Computed values

| formula | space group | functional | free-carrier plasma frequency [eV] | rms band velocity at the Fermi level [×10⁵ m/s] | λ × ρ$_{0}$ [×10⁻¹⁶ Ω m²] | minimum plasma frequency [eV] | largest principal plasma frequency [eV] | figure of merit ρλ along the optimal transport axis [×10⁻¹⁶ Ω m²] |
|---|---|---|---|---|---|---|---|---|
| Mo$_{2}$CoPt | Pmmm, #47 | DFT (r2SCAN) | 4.73 | 5.23 | 12.9 | 3.45 | 6.01 | 8.83 |
| MgPd2In | P4/mmm | DFT (r2SCAN) | 7.33 | 9.86 | 9.25 | 7.32 | 7.34 | 9.15 |
| ZnGa$_{4}$Al$_{5}$ | Pmmm, #47 | DFT (r2SCAN) | 11.49 | 15.1 | 6.00 | 11.43 | 11.52 | 5.93 |
| SrIn2Bi | P4/mmm | r2SCAN+rVV10 | 5.89 | 9.78 | 14.7 | 5.76 | 6.14 | 13.3 |
| BaPd$_{4}$Au$_{8}$ | I4/mmm, #139 | DFT (r2SCAN) | 4.36 | 6.47 | 17.9 | 3.94 | 4.56 | 17.0 |
| CoRuGa$_{2}$ | P4/mmm, #123 | DFT (r2SCAN) | 4.39 | 4.69 | 12.9 | 3.85 | 4.64 | 11.3 |
| RuRhPt$_{2}$ | P4mm, #99 | DFT (r2SCAN) | 6.91 | 5.62 | 6.01 | 5.40 | 7.55 | 4.98 |
| Ca$_{4}$Ag$_{5}$Si$_{3}$ | Cm, #8 | DFT (r2SCAN) | 2.55 | 3.68 | 36.7 | 1.60 | 3.37 | 21.1 |
| Pd$_{7}$Bi$_{2}$ | P4$_{2}$/mnm, #136 | DFT (r2SCAN) | 3.49 | 4.10 | 18.5 | 3.42 | 3.53 | 17.7 |
| Zr6CO2 | P-31m | DFT (r2SCAN) | 2.75 | 2.31 | 16.8 | 2.74 | 2.75 | 15.9 |
| Na2YMnSe4 | P2/m | DFT (r2SCAN) | 1.36 | 2.73 | 77.2 | 0.95 | 1.67 | 56.7 |
| Ti$_{4}$NiZn | P4/mmm, #123 | DFT (r2SCAN) | 3.32 | 3.06 | 14.4 | 2.52 | 3.65 | 11.9 |
| LaGe$_{3}$ | Cmcm, #63 | DFT (r2SCAN) | 4.92 | 8.02 | 18.0 | 1.87 | 6.04 | 13.0 |
| HfTi2Ru | P4/mmm | DFT (r2SCAN) | 4.41 | 3.73 | 9.84 | 3.65 | 4.75 | 8.53 |
| Li2PtSi3 | P63/mmc | DFT (r2SCAN) | 1.07 | 4.56 | 214 | 1.01 | 1.16 | 210 |
| Sc$_{5}$Mn | C2/m, #12 | DFT (r2SCAN) | 2.04 | 2.20 | 28.4 | 1.01 | 3.00 | 13.7 |